* Sr3La4O9 (space group Cc): r²SCAN shear modulus 46 GPa, Young's modulus 118 GPa
* CoRh₁₈Zn₁₀B₈ (space group P4/mbm, No. 127): r²SCAN shear modulus 85 GPa, Young's modulus 226 GPa